First-principles data

intermetallic Fe3Co [No. 65]; MACE-MPA-0 (machine-learned potential); cell volume per atom: 11.7 Å3/atom